Calculated properties

the gas-phase protolysis TiF4 + HBr → TiBrF3 + HF | r2SCAN-D4//ωB97X-D3(BJ) (remark: the same calculation in ωB97M-V missed its lab check on transition metals' reaction enthalpies) | reaction enthalpy at 298 K: 30.2 kJ/mol
amorphous In-Ga mixed oxide with a molar In-to-Ga ratio of 2:1, O atom (neighbours Ga at 1.96 Å (which has 5 O), In at 2.08 Å (6 O), In at 2.08 Å (5 O); 2.61 Å from the defect) at an O vacancy holding one H (charge +1; as H on metal; the missing O was bonded to 4 In; nearest metals In at 2.2 Å, In at 2.2 Å, In at 2.4 Å, In at 2.6 Å and In at 3.6 Å) | LAK ΔSCF on r2SCAN geometries (remark: not checked against measurements; a learned potential made the glass; without the cell's charged background, about 0.2 eV higher per unit of positive charge) | core-level O 1s binding-energy shift (relative to its element's mean in the defect-free film): -0.42 eV
Pt(cod)* ⟶ Pt* + cod* over platinum(111), cod: 1,5-cyclooctadiene | rev-vdW-DF2 (remark: this method puts whole depositions too far uphill) | reaction energy (each species adsorbed separately): 1.13 eV
the gas-phase protolysis GeH2I2 + HI → GeHI3 + H2 | transition-state theory with Eckart tunneling on CCSD(T)//ωB97X-D3(BJ) (remark: the same calculation in ωB97M-V missed its lab check on rates; its basis overbinds saddles with such heavy atoms, so the barrier is probably too low) | log10 of the rate constant in cm³ molecule⁻¹ s⁻¹ (100 °C, high-pressure limit): -36.8 | log10 of the rate constant in cm³ molecule⁻¹ s⁻¹ (200 °C, high-pressure limit): -31.7 | log10 of the rate constant in cm³ molecule⁻¹ s⁻¹ (300 °C, high-pressure limit): -28.4 | log10 of the rate constant in cm³ molecule⁻¹ s⁻¹ (400 °C, high-pressure limit): -26.1
wurtzite ZnO (space group P63mc), vanadium (V, which isn't a vacancy) on Zn's site, net spin 0 μB at charge +3 and 1 μB at charge +2 | HISS (remark: from an extrapolated curve; such barriers missed their lab check, and real ones can be far lower) | classical capture barrier from the configuration-coordinate curves (electron capture at charge +3): 0.38 eV
slab of Si(110) whose top-layer atoms are each capped with one H, etch step Cl2(g) → Cl (on a further Si) + Cl (on the site's own Si and its neighbour Si), with the surface's Si-Si and Si-Si parted (the first reaction of Cl2 near the Si-Si back bond of (*Si)(*SiH)2SiCl), 1.25 nm² supercell | RPBE//r2SCAN+rVV10 (remark: not checked against measurements) | adsorption energy before reaction (negative if bound): 0.16 eV | reaction energy (from the separated reactants to the product): 0.18 eV
the reaction Ir(MeCp)(chd)* → Ir(chd)* + (MeCp)* on Ir(111) precovered with 5.6 CO per nm², 1.61 nm² cell, chd: 1,3-cyclohexadiene | RPBE//rev-vdW-DF2 (remark: this method puts whole depositions too far uphill; includes a transfer of charge that depends on the cell, and is probably overstated) | reaction energy (each species adsorbed separately): -1.09 eV
Ta3N5 glass, reaction Ta-N + HCl → Ta-Cl + H-N of one molecule with one Ta-N bond, one typical site: 2.12 Å bond, attacked Ta with 6 N neighbors, leaving N with 4 Ta neighbors, angles to the bond 88°, 99° and 171° | r2SCAN+rVV10 (remark: a learned potential made the glass; other bonds change too; the molecule splits at another bond first; the attacked bond doesn't fully break) | zero-point correction to the reaction energy (from the free gas and the empty glass): 0.16 eV
Y2O3 glass, reaction Y-O + HBr → Y-Br + H-O of one molecule with one Y-O bond, site: one bond selected for low TS energy, length: 2.2 Å, attacked Y neighbours: 6 O, leaving O neighbours: 4 Y, angles to the bond at O: 92°, 113°, 136° | r2SCAN+rVV10 (remark: a learned potential made the glass; other bonds change too; the molecule falls apart with no barrier; includes a lasting rearrangement of the glass) | zero-point correction to the reaction energy (from the free gas and the empty glass): 0.17 eV
the gas-phase dissociative ionization e⁻ + Cr(CO)5(PF3) → Cr(CO)5⁺ + PF3 + 2 e⁻ | r2SCAN-D4//ωB97X-D3(BJ) (remark: not checked against measurements; the double hybrid and the other functionals disagree; a ground state's spin is unsure) | thermochemical threshold energy at 0 K: 10.17 eV
bare Mo(110), band of the C-H stretch of CH3 bonded to Mo and Si (the 3rd highest in wavenumber of 3 such; one mode per cell) at the reacting site after the step SiHMe3 → SiMe3* + H*, 1.1 nm² cell | GGA-PBEsol (remark: the product may have lower forms) | mean length of the stretching bonds: 1.151 Å
solution-phase oxidation by HO2⁻ of the Si–Sn linkage in SiH2(OH)–SnH3 (a cluster mimicking SiGeSn, with water as solvent), multistep oxidation in 1 M etchant with 3 extra explicit solvent waters | ωB97M-V/SMD//B3LYP-D4 (remark: this method missed its lab check; the change with temperature is unreliable) | Gibbs energy barrier at 80 °C (largest rise from the reactants or any minimum reached first): 33.0 kJ/mol | log10 of the Eyring rate per bond in s⁻¹ (80 °C, 1 mol/L of etchant): 8.0